Computed values

Formula  Space group  Case  Method  Remark  Result
CsRb3Te2  P-4m2  -  r2SCAN  -  energy of formation -1.21 eV per atom
SnBr₂  C2/m  -  r2SCAN+rVV10  -  volume 31.2 Å³ per atom
ZnSiN₂  I-42d  under biaxial strain of +3% in the (110) plane  LDA  -  lowest optical phonon at the zone centre (negative if imaginary) 170.5 cm⁻¹
NaBe₄As₃  R-3m  -  HSE06  -  calculated band gap 1.19 eV
C₃S₂  Cmce  at 1 gigapascals  r2SCAN+D3(BJ)  -  volume 19.0 Å³ per atom
MgCdZnO₃  P-3m1  uniaxially strained by -2% along [0001]  PBEsol  -  lowest optical phonon at the zone centre (negative if imaginary) 60.85 cm⁻¹
WPt₂Ni  I-4m2  -  PET-OMat-S (machine-learned potential)  -  shear modulus (Hill average) 91.43 GPa; Young's modulus (Hill average) 245.6 GPa; elastic constant C11 339.7 GPa; elastic constant C12 240.4 GPa; elastic constant C13 207.4 GPa; elastic constant C33 355.1 GPa
MnFePt  Imm2  -  PBEsol  not the ground state  energy of formation 0.00 eV per atom